With HSE12s, we obtain for a (0001) film of Rh2Co (about 13 Å thick ({111} on the underlying cubic axes), with Ag for the outermost Rh) (remark: doubtful) a magnetic moment per atom of 0.99 μB/atom.